Ge3Si2C (Cm), Bi_Ge (next to 1 C), 1 in every 18 substituted; GFN1-xTB (tight binding); DOS within ~0.4 eV of E_F 0.114 states/eV per atom
InAg3Au (Cm); PBE; DOS within ~0.4 eV of E_F 0.287 states/eV per atom
NbTaCN (I-4m2); LDA; DOS within ~0.4 eV of E_F 0.405 states/eV per atom
ZrTe2 (P-3m1), (0001) biaxial strain, ε_∥ = -0.75%; LDA; DOS within ~0.4 eV of E_F 0.345 states/eV per atom
Al3Ni2Co (P-3m1), neutral V_Ni, 36-atom supercell; PBEsol; DOS within ~0.4 eV of E_F 0.559 states/eV per atom
Al4CuNiW2 (P4/mmm), neutral V_Cu, 32-atom supercell; PBEsol; DOS within ~0.4 eV of E_F 0.775 states/eV per atom
MnFe2Ni5 (C222); r2SCAN; DOS within ~0.4 eV of E_F 0.647 states/eV per atom; spin polarization near the Fermi level -55.12 %; max. atomic spin moment m_s 3.392 Bohr magnetons
Cd5Be (R32); PBEsol; DOS within ~0.4 eV of E_F 0.286 states/eV per atom; direction-averaged Drude plasma frequency 6.897 eV; unscreened plasma energy in the basal plane 7.053 eV; Drude plasma energy ħω_p along the c axis 6.574 eV; orientationally averaged ρλ figure of merit 12.00 10⁻¹⁶ Ω m²; ρλ perpendicular to the c-axis 11.57 10⁻¹⁶ Ω m²
Hf2ZrC3 (P-3m1); r2SCAN; DOS within ~0.4 eV of E_F 0.125 states/eV per atom
Al2CoMo (P4/mmm), Fe_Mo, 1 in every 8 substituted; PBE; DOS within ~0.4 eV of E_F 0.627 states/eV per atom; spin polarization near the Fermi level 4.71 %; net spin magnetic moment per cell 6.211 Bohr magnetons; max. atomic spin moment m_s 2.544 Bohr magnetons
AlB2-type MnB2 (P6/mmm), Ni_Mn, 1 in every 8 substituted; PBE; DOS within ~0.4 eV of E_F 0.348 states/eV per atom; spin polarization near the Fermi level 24.77 %; net spin magnetic moment per cell 2.973 Bohr magnetons; max. atomic spin moment m_s 2.368 Bohr magnetons
NiTiSi (P4/nmm); LDA; DOS within ~0.4 eV of E_F 0.640 states/eV per atom